DFT results

r2SCAN shifted to the HSE06 gap run on Sr3MgPtO6 (R-3c, #167) finished: long-wavelength refractive index = 2.00, high-frequency dielectric constant = 4.02, refractive index n (λ = 589 nm) = 2.05, double refraction at long wavelengths = 0.064, birefringence value (Δn) at λ = 589 nm = 0.072, constringence = 32
r2SCAN+rVV10 run on FrNaAg2Po2 (P-3m1) finished: average volume per atom = 32.8 Å³/atom
DFT (r2SCAN) run on MgMnPa2O8 (C2) finished: ΔE to next VB (same spin) = 0.05 eV
DFT (r2SCAN) run on LaIn2 (P6/mmm) finished: Re ε_r at 633 nm wavelength = -5.0, Im(ε) at 633 nm = 20
DFT (r2SCAN) run on W2Al5 (P4/mbm) finished: 11 component of the elastic stiffness tensor in Voigt notation = 272 GPa, 12 component of the elastic stiffness tensor in Voigt notation = 104 GPa, 13 component of the elastic stiffness tensor in Voigt notation = 56.0 GPa, 33 component of the elastic stiffness tensor in Voigt notation = 414 GPa, 44 component of the elastic stiffness tensor in Voigt notation = 63.3 GPa, 66 component of the elastic stiffness tensor in Voigt notation = 97.8 GPa
DFT (r2SCAN) run on ScPd5 (P-62m, #189) finished: ω_p = 4.80 eV, root-mean-square Fermi velocity = 6.21 ×10⁵ m/s, electrical resistivity times electron MFP = 13.8 ×10⁻¹⁶ Ω m², minimum plasma frequency = 4.39 eV, maximum plasma energy ħω_p = 4.99 eV, product of resistivity and electron mean free path along the most favourable axis = 12.5 ×10⁻¹⁶ Ω m²
DFT (r2SCAN) run on Rb2ReO2F4 (Cmc2_1, #36) finished: heat of formation = -2.55 eV/atom
DFT (r2SCAN) run on Ba2NiRhIn4 (Amm2, #38) finished: resistivity × MFP, worst axis = 23.8 ×10⁻¹⁶ Ω m²